vdW-DF-cx predicts that CoPt3Ge2Si2 (Pm) has a density of states within about 0.2 eV of the Fermi level of 0.307 states/eV per atom.
DFT-PBE gives Mn5Co3Pt2 (P4/mmm) a density of states within about 0.2 eV of the Fermi level of 0.819 states/eV per atom, a spin polarisation near the Fermi level of 60.19 % and a largest spin moment on one atom of 3.633 μB.
DFT-PBEsol predicts that TaNbN (P3m1) (+1% uniaxial strain along [0001], other dimensions held) has a density of states within about 0.2 eV of the Fermi level of 0.385 states/eV per atom, a mean Fermi velocity of 6.389 10⁵ m/s, an energy relative to the unstrained cell of 1.647 meV/atom and a uniaxial stress, positive in tension of 4.391 GPa.
DFT-r2SCAN predicts that NiAs-type AlAs has a density of states within about 0.2 eV of the Fermi level of 0.152 states/eV per atom, a mean Fermi velocity of 7.068 10⁵ m/s and an energy relative to the wurtzite structure of 311.8 meV/atom.